zinc orthovanadate (Cmce), +2.4% biaxial strain in the (100) plane
functional: DFT-r2SCAN
mean atomic volume: 11.4 A^3/atom

Fe3CoNi8 (Pmmm)
functional: EAM (force field)
remark: without LO-TO splitting
top zone-centre optical mode: 311 cm^-1

Si3Ge2Sn (Imm2), -1% biaxial strain in the (001) plane
functional: HSE06@PBE
theoretical lowest direct bandgap: 0.826 eV

MnCuAsBr (P3m1), at 4 GPa
functional: DFT-PBEsol
total magnetic moment per atom: 0.93 μB per atom